MnPtO4 [I41md] by r2SCAN+U => energy above hull 20 meV/atom, density 8.63 g/cm³, formation energy with spin-orbit coupling -1.276 eV/atom
Ba2CuOsO6 [I4/mmm] by r2SCAN+U => states at the Fermi level per eV per atom of its element (Ba 5d) 0.095, states at the Fermi level per eV per atom of its element (Cu 3d) 0.26, states at the Fermi level per eV per atom of its element (Os 5d) 2.40, states at the Fermi level per eV per atom of its element (O 2p) 0.46
intermetallic Zr3NbPd2 [No. 123] by r2SCAN => volume 19.2 Å³ per atom
AgOCN [No. 11] by r2SCAN+rVV10 shifted to the HSE06 gap => refractive index at long wavelengths 1.89, electronic permittivity 3.57, refractive index at 589 nm 1.93, birefringence at long wavelengths 0.449, birefringence at 589 nm 0.473, Abbe number 34
intermetallic Ti3Mo2Co [No. 123] by r2SCAN => bulk modulus 171 GPa
LiCmTe2 [No. 166] by r2SCAN+rVV10 => electron effective mass 0.44 electron masses
AgMnPO4 [P-1] by r2SCAN+U => largest spin moment within a sphere 4.19 μB
intermetallic YMg11Al [No. 12] by r2SCAN => elastic constant (C44) 41.3 GPa, elastic constant (C55) 34.2 GPa, elastic constant (C66) 31.7 GPa, elastic constant (C15) -0.2 GPa, elastic constant (C25) -3.2 GPa, elastic constant (C35) 0.4 GPa